Simulation summary

With r²SCAN-L, we obtain for InRhIrTi [No. 119] a mean density of states in a window of roughly ±0.2 eV centred on EF of 0.314 states/eV per atom and a ⟨vF⟩ of 5.999 10⁵ m/s.